Simulation summary

compound	space group	method	result
HfWO4	No. 198	r2SCAN	calculated band gap 0.00 eV
Fe3Cr	No. 221	MACE-MPA-0 (machine-learned potential)	mean atomic volume 10.8 Å^3/atom